{"compound": "AlAs", "space_group": "F-43m", "system": "recoiling As atom, bonded to 4 Al, 144-atom cell at 0 K, kicked along [0.17 -1 0.01], 48° from pointing at a bonded neighbour, on a line that passes 1.6 Å from the Al atom 4.4 Å ahead", "method": "r2SCAN molecular dynamics", "greatest kinetic energy of any other atom (after a recoil of 6.91 eV) [eV]": 0.8, "greatest kinetic energy of any other atom (after a recoil of 8.29 eV) [eV]": 1.3, "greatest kinetic energy of any other atom (after a recoil of 9.95 eV) [eV]": 1.0, "greatest kinetic energy of any other atom (after a recoil of 11.9 eV) [eV]": 1.2, "greatest kinetic energy of any other atom (after a recoil of 14.3 eV) [eV]": 1.8, "greatest kinetic energy of any other atom (after a recoil of 15.7 eV) [eV]": 1.6}